Formula & Space group & System & Functional & Remark & Result \\
\hline
Mg$_{3}$BaO$_{4}$ & Pm$\bar{3}$m & - & vdW-DF2 & doubtful: the gap is so narrow that the bands may be inverted & electron effective mass m* 0.19 m₀ \\
GaAl2N3 & Immm & -1.5% biaxial strain in the (010) plane & PBEsol on HSE06 bands + SOC & - & mean mobility of electrons over crystal directions at room temperature 480.4 cm2/V·s; mean μ$_{e}$ in the strained plane at room temperature 434.7 cm2/V·s; electron mobility μ$_{⊥}$ (perpendicular to the strained plane, T = 300 K) 571.6 cm2/V·s; hole mobility μ$_{h}$ at room temperature (averaged over directions) 134.9 cm2/V·s; μ$_{h}$ (strain-plane average, 300 K) 168.9 cm2/V·s; out-of-plane hole mobility at room temperature (normal to the strain plane) 66.95 cm2/V·s \\
ilmenite-type MnNaCl$_{3}$ & - & (11$\bar{2}$0)-plane biaxial strain: -3% & HSE06 & - & net magnetization 1.00 μB per atom \\
rocksalt LiF & - & (110)-plane biaxial strain: +0.8% & LDA & - & E(ε) − E(0) 0.241 meV/atom; mean biaxial stress (tension positive) 1.464 GPa \\